DFT results

DFT-LDA run on cubic Zr3VC4 in #221, +2% (110) biaxial strain finished: cell volume per atom = 11.9 Å^3/atom